DFT results

pair of neutral Be atoms in vacuum, lowest electronic state found, the interaction energy over the bare nuclei's repulsion / scalar-relativistic r2SCAN (remark: not checked against measurements) / screening function (0.25 Å apart) 0.357 / screening function (0.3 Å apart) 0.297 / screening function (0.35 Å apart) 0.247 / screening function (0.4 Å apart) 0.206 / screening function (0.45 Å apart) 0.173 / screening function (0.5 Å apart) 0.147
an isolated pair of neutral C and Kr atoms, lowest electronic state found, the interaction energy over the bare nuclei's repulsion / scalar-relativistic r2SCAN (remark: not checked against measurements) / screening function (0.125 Å apart) 0.409 / screening function (0.15 Å apart) 0.354 / screening function (0.2 Å apart) 0.272 / screening function (0.25 Å apart) 0.218 / screening function (0.3 Å apart) 0.179 / screening function (0.35 Å apart) 0.145
an isolated pair of neutral Sc and Fe atoms, lowest electronic state found, the interaction energy over the bare nuclei's repulsion / scalar-relativistic r2SCAN (remark: not checked against measurements) / screening function (0.2 Å apart) 0.260 / screening function (0.25 Å apart) 0.201 / screening function (0.3 Å apart) 0.155 / screening function (0.35 Å apart) 0.121 / screening function (0.4 Å apart) 0.0965 / screening function (0.45 Å apart) 0.0789
free pair of neutral boron and chromium atoms, lowest electronic state found, the interaction energy over the bare nuclei's repulsion / scalar-relativistic r2SCAN (remark: not checked against measurements) / screening function (0.35 Å apart) 0.151 / screening function (0.4 Å apart) 0.123 / screening function (0.45 Å apart) 0.102 / screening function (0.5 Å apart) 0.0856 / screening function (0.6 Å apart) 0.0582 / screening function (0.7 Å apart) 0.0379